Computed values

* monoclinic Sr3TiTa2O9 [C2/m, no. 12]: r2SCAN+U bare plasma frequency ω_pl 2.50 eV, rms electron group velocity at E_F 4.68 ×10⁵ m/s, product of resistivity and mean free path 38.0 ×10⁻¹⁶ Ω m², minimum plasma energy ħω_p 2.05 eV, maximum Drude plasma frequency 3.22 eV, figure of merit ρλ along the optimal transport axis 23.9 ×10⁻¹⁶ Ω m²
* orthorhombic HfZr2 [Cmcm, no. 63]: DFT-r2SCAN bare plasma frequency ω_pl 3.77 eV, rms electron group velocity at E_F 4.36 ×10⁵ m/s, product of resistivity and mean free path 16.0 ×10⁻¹⁶ Ω m², minimum plasma energy ħω_p 3.14 eV, maximum Drude plasma frequency 4.25 eV, figure of merit ρλ along the optimal transport axis 11.6 ×10⁻¹⁶ Ω m²
* tetragonal Sc2HfPd [P4/mmm, no. 123]: DFT-r2SCAN bare plasma frequency ω_pl 3.35 eV, rms electron group velocity at E_F 3.30 ×10⁵ m/s, product of resistivity and mean free path 15.7 ×10⁻¹⁶ Ω m², minimum plasma energy ħω_p 2.20 eV, maximum Drude plasma frequency 3.80 eV, figure of merit ρλ along the optimal transport axis 12.4 ×10⁻¹⁶ Ω m²
* Ba2BiTe4 [C2/m]: r2SCAN+rVV10 bare plasma frequency ω_pl 3.39 eV, rms electron group velocity at E_F 6.99 ×10⁵ m/s, product of resistivity and mean free path 35.0 ×10⁻¹⁶ Ω m², minimum plasma energy ħω_p 0.72 eV, maximum Drude plasma frequency 4.24 eV, figure of merit ρλ along the optimal transport axis 22.3 ×10⁻¹⁶ Ω m²
* monoclinic Er3Cu4Sn4 [C2/m, no. 12]: DFT-r2SCAN bare plasma frequency ω_pl 3.16 eV, rms electron group velocity at E_F 6.10 ×10⁵ m/s, product of resistivity and mean free path 32.4 ×10⁻¹⁶ Ω m², minimum plasma energy ħω_p 2.49 eV, maximum Drude plasma frequency 3.85 eV, figure of merit ρλ along the optimal transport axis 23.4 ×10⁻¹⁶ Ω m²
* orthorhombic Ho3Rh3Ga8 [Immm, no. 71]: DFT-r2SCAN bare plasma frequency ω_pl 3.12 eV, rms electron group velocity at E_F 3.52 ×10⁵ m/s, product of resistivity and mean free path 20.1 ×10⁻¹⁶ Ω m², minimum plasma energy ħω_p 2.31 eV, maximum Drude plasma frequency 3.56 eV, figure of merit ρλ along the optimal transport axis 16.3 ×10⁻¹⁶ Ω m²
* ScMgZrIr [F-43m]: DFT-r2SCAN bare plasma frequency ω_pl 0.94 eV, rms electron group velocity at E_F 2.17 ×10⁵ m/s, product of resistivity and mean free path 131 ×10⁻¹⁶ Ω m²
* rhombohedral Zr3Ni8Ga [R3m, no. 160]: DFT-r2SCAN bare plasma frequency ω_pl 2.53 eV, rms electron group velocity at E_F 2.25 ×10⁵ m/s, product of resistivity and mean free path 18.2 ×10⁻¹⁶ Ω m², minimum plasma energy ħω_p 2.52 eV, maximum Drude plasma frequency 2.55 eV, figure of merit ρλ along the optimal transport axis 18.1 ×10⁻¹⁶ Ω m²
* SnMoO4 [I41md]: DFT-r2SCAN bare plasma frequency ω_pl 1.02 eV, rms electron group velocity at E_F 1.96 ×10⁵ m/s, product of resistivity and mean free path 99.3 ×10⁻¹⁶ Ω m², minimum plasma energy ħω_p 0.66 eV, maximum Drude plasma frequency 1.16 eV, figure of merit ρλ along the optimal transport axis 78.8 ×10⁻¹⁶ Ω m²
* LaGd2Mg3Ir2Pt [Amm2]: DFT-r2SCAN bare plasma frequency ω_pl 2.40 eV, rms electron group velocity at E_F 2.99 ×10⁵ m/s, product of resistivity and mean free path 27.6 ×10⁻¹⁶ Ω m², minimum plasma energy ħω_p 1.89 eV, maximum Drude plasma frequency 3.17 eV, figure of merit ρλ along the optimal transport axis 16.1 ×10⁻¹⁶ Ω m²
* tetragonal La2Pd4Al3Si [P-4m2, no. 115]: DFT-r2SCAN bare plasma frequency ω_pl 4.04 eV, rms electron group velocity at E_F 4.31 ×10⁵ m/s, product of resistivity and mean free path 14.0 ×10⁻¹⁶ Ω m², minimum plasma energy ħω_p 2.85 eV, maximum Drude plasma frequency 4.52 eV, figure of merit ρλ along the optimal transport axis 11.0 ×10⁻¹⁶ Ω m²
* orthorhombic Ti5MoMn6 [Immm, no. 71]: DFT-r2SCAN bare plasma frequency ω_pl 4.66 eV, rms electron group velocity at E_F 3.86 ×10⁵ m/s, product of resistivity and mean free path 9.87 ×10⁻¹⁶ Ω m², minimum plasma energy ħω_p 4.27 eV, maximum Drude plasma frequency 5.16 eV, figure of merit ρλ along the optimal transport axis 8.13 ×10⁻¹⁶ Ω m²
* orthorhombic Sr2Pt2Ag [Immm, no. 71]: DFT-r2SCAN bare plasma frequency ω_pl 4.21 eV, rms electron group velocity at E_F 7.21 ×10⁵ m/s, product of resistivity and mean free path 21.1 ×10⁻¹⁶ Ω m², minimum plasma energy ħω_p 3.33 eV, maximum Drude plasma frequency 5.22 eV, figure of merit ρλ along the optimal transport axis 15.2 ×10⁻¹⁶ Ω m²
* monoclinic FeGeP6 [C2/m, no. 12]: DFT-r2SCAN bare plasma frequency ω_pl 1.08 eV, rms electron group velocity at E_F 2.92 ×10⁵ m/s, product of resistivity and mean free path 134 ×10⁻¹⁶ Ω m², minimum plasma energy ħω_p 0.81 eV, maximum Drude plasma frequency 1.39 eV, figure of merit ρλ along the optimal transport axis 88.8 ×10⁻¹⁶ Ω m²
* trigonal SrPdPt2Ge2 [P-3m1, no. 164]: DFT-r2SCAN bare plasma frequency ω_pl 5.91 eV, rms electron group velocity at E_F 8.12 ×10⁵ m/s, product of resistivity and mean free path 12.8 ×10⁻¹⁶ Ω m², minimum plasma energy ħω_p 1.87 eV, maximum Drude plasma frequency 7.12 eV, figure of merit ρλ along the optimal transport axis 9.05 ×10⁻¹⁶ Ω m²
* rhombohedral LaSc2Pt4Al [R-3m, no. 166]: DFT-r2SCAN bare plasma frequency ω_pl 2.93 eV, rms electron group velocity at E_F 2.83 ×10⁵ m/s, product of resistivity and mean free path 18.5 ×10⁻¹⁶ Ω m², minimum plasma energy ħω_p 2.91 eV, maximum Drude plasma frequency 2.98 eV, figure of merit ρλ along the optimal transport axis 16.0 ×10⁻¹⁶ Ω m²
* tetragonal K2Ag3F8 [P4/mmm, no. 123]: DFT-r2SCAN bare plasma frequency ω_pl 2.53 eV, rms electron group velocity at E_F 3.96 ×10⁵ m/s, product of resistivity and mean free path 32.8 ×10⁻¹⁶ Ω m², minimum plasma energy ħω_p 1.05 eV, maximum Drude plasma frequency 3.00 eV, figure of merit ρλ along the optimal transport axis 24.0 ×10⁻¹⁶ Ω m²
* rhombohedral Sc2MgAu4Zn [R-3m, no. 166]: DFT-r2SCAN bare plasma frequency ω_pl 5.97 eV, rms electron group velocity at E_F 7.23 ×10⁵ m/s, product of resistivity and mean free path 10.6 ×10⁻¹⁶ Ω m², minimum plasma energy ħω_p 5.96 eV, maximum Drude plasma frequency 6.00 eV, figure of merit ρλ along the optimal transport axis 10.5 ×10⁻¹⁶ Ω m²
* WRhB [Cmcm]: DFT-r2SCAN bare plasma frequency ω_pl 5.05 eV, rms electron group velocity at E_F 4.51 ×10⁵ m/s, product of resistivity and mean free path 9.17 ×10⁻¹⁶ Ω m², minimum plasma energy ħω_p 4.10 eV, maximum Drude plasma frequency 5.87 eV, figure of merit ρλ along the optimal transport axis 6.58 ×10⁻¹⁶ Ω m²
* orthorhombic Ti5FeIr6 [Immm, no. 71]: DFT-r2SCAN bare plasma frequency ω_pl 3.65 eV, rms electron group velocity at E_F 4.07 ×10⁵ m/s, product of resistivity and mean free path 16.8 ×10⁻¹⁶ Ω m², minimum plasma energy ħω_p 2.54 eV, maximum Drude plasma frequency 4.95 eV, figure of merit ρλ along the optimal transport axis 9.01 ×10⁻¹⁶ Ω m²
* trigonal Ba3YIn2O6 [P-3m1, no. 164]: DFT-r2SCAN bare plasma frequency ω_pl 1.51 eV, rms electron group velocity at E_F 2.68 ×10⁵ m/s, product of resistivity and mean free path 59.6 ×10⁻¹⁶ Ω m², minimum plasma energy ħω_p 0.59 eV, maximum Drude plasma frequency 1.80 eV, figure of merit ρλ along the optimal transport axis 42.4 ×10⁻¹⁶ Ω m²
* TiPdZn [I4mm]: DFT-r2SCAN bare plasma frequency ω_pl 2.67 eV, rms electron group velocity at E_F 2.94 ×10⁵ m/s, product of resistivity and mean free path 21.1 ×10⁻¹⁶ Ω m², minimum plasma energy ħω_p 1.92 eV, maximum Drude plasma frequency 2.98 eV, figure of merit ρλ along the optimal transport axis 17.2 ×10⁻¹⁶ Ω m²
* tetragonal HfZnGa6 [P4/mmm, no. 123]: DFT-r2SCAN bare plasma frequency ω_pl 5.86 eV, rms electron group velocity at E_F 8.07 ×10⁵ m/s, product of resistivity and mean free path 12.3 ×10⁻¹⁶ Ω m², minimum plasma energy ħω_p 5.51 eV, maximum Drude plasma frequency 6.50 eV, figure of merit ρλ along the optimal transport axis 10.2 ×10⁻¹⁶ Ω m²
* Pd4Ag3Au [I4/mmm]: DFT-r2SCAN bare plasma frequency ω_pl 6.16 eV, rms electron group velocity at E_F 7.78 ×10⁵ m/s, product of resistivity and mean free path 11.2 ×10⁻¹⁶ Ω m², minimum plasma energy ħω_p 6.11 eV, maximum Drude plasma frequency 6.26 eV, figure of merit ρλ along the optimal transport axis 10.9 ×10⁻¹⁶ Ω m²
* orthorhombic Ca3Ga2Si3 [Cmcm, no. 63]: DFT-r2SCAN bare plasma frequency ω_pl 2.83 eV, rms electron group velocity at E_F 3.99 ×10⁵ m/s, product of resistivity and mean free path 26.7 ×10⁻¹⁶ Ω m², minimum plasma energy ħω_p 2.17 eV, maximum Drude plasma frequency 3.49 eV, figure of merit ρλ along the optimal transport axis 17.9 ×10⁻¹⁶ Ω m²
* hexagonal Y3Mg3Ir2Zn [P-62m, no. 189]: DFT-r2SCAN bare plasma frequency ω_pl 3.46 eV, rms electron group velocity at E_F 4.15 ×10⁵ m/s, product of resistivity and mean free path 19.7 ×10⁻¹⁶ Ω m², minimum plasma energy ħω_p 2.66 eV, maximum Drude plasma frequency 4.66 eV, figure of merit ρλ along the optimal transport axis 11.1 ×10⁻¹⁶ Ω m²
* NaTl3Sb2Te6 [C2/m]: r2SCAN+rVV10 bare plasma frequency ω_pl 2.45 eV, rms electron group velocity at E_F 4.03 ×10⁵ m/s, product of resistivity and mean free path 35.6 ×10⁻¹⁶ Ω m², minimum plasma energy ħω_p 2.10 eV, maximum Drude plasma frequency 2.82 eV, figure of merit ρλ along the optimal transport axis 26.9 ×10⁻¹⁶ Ω m²
* orthorhombic La2Rh8As [Amm2, no. 38]: DFT-r2SCAN bare plasma frequency ω_pl 3.11 eV, rms electron group velocity at E_F 2.58 ×10⁵ m/s, product of resistivity and mean free path 14.4 ×10⁻¹⁶ Ω m², minimum plasma energy ħω_p 2.86 eV, maximum Drude plasma frequency 3.42 eV, figure of merit ρλ along the optimal transport axis 12.8 ×10⁻¹⁶ Ω m²
* IrInSn3 [Pmma]: DFT-r2SCAN bare plasma frequency ω_pl 4.72 eV, rms electron group velocity at E_F 7.04 ×10⁵ m/s, product of resistivity and mean free path 16.2 ×10⁻¹⁶ Ω m², minimum plasma energy ħω_p 4.18 eV, maximum Drude plasma frequency 5.12 eV, figure of merit ρλ along the optimal transport axis 13.3 ×10⁻¹⁶ Ω m²
* rhombohedral Y4Ir2Ga [R-3m, no. 166]: DFT-r2SCAN bare plasma frequency ω_pl 3.67 eV, rms electron group velocity at E_F 4.82 ×10⁵ m/s, product of resistivity and mean free path 18.0 ×10⁻¹⁶ Ω m², minimum plasma energy ħω_p 3.60 eV, maximum Drude plasma frequency 3.80 eV, figure of merit ρλ along the optimal transport axis 16.6 ×10⁻¹⁶ Ω m²
* CaCo2Si [R-3m]: DFT-r2SCAN bare plasma frequency ω_pl 4.29 eV, rms electron group velocity at E_F 6.33 ×10⁵ m/s, product of resistivity and mean free path 20.4 ×10⁻¹⁶ Ω m², minimum plasma energy ħω_p 0.65 eV, maximum Drude plasma frequency 5.23 eV, figure of merit ρλ along the optimal transport axis 14.0 ×10⁻¹⁶ Ω m²
* orthorhombic Hg2InCl [Cmcm, no. 63]: r2SCAN+rVV10 bare plasma frequency ω_pl 3.03 eV, rms electron group velocity at E_F 8.83 ×10⁵ m/s, product of resistivity and mean free path 51.9 ×10⁻¹⁶ Ω m², minimum plasma energy ħω_p 0.98 eV, maximum Drude plasma frequency 3.89 eV, figure of merit ρλ along the optimal transport axis 33.2 ×10⁻¹⁶ Ω m²